[DD-PBE0 on HSE06 geometries] GaN, complex of N-site O and Ga-site Fe, charge 0, spin 2, about Cs symmetry, nucleus: Ga with 4 N at 1.90 to 1.96 Å, 3.28 Å from the atom with the most spin: C_Q(⁶⁹Ga) = -14.8 MHz, ∫(ρ↑ − ρ↓) dV over the atom's Voronoi cell = 0.002 electrons